First-principles data

| crystal | case | functional | remark | thermodynamically stable charge state over the entire 4H-SiC band gap [e] |
|---|---|---|---|---|
| O dangling bond (backed by one Si) with added OH near the interface of SiO2 on the polar faces of 4H-SiC | in a-SiO2 3.3 Å from interface 1, the Si-face 4H-SiC(0001)/a-SiO2 interface | r2SCAN | one site in one model; shallow levels aren't counted; a lower structure may be missing | 0.00 |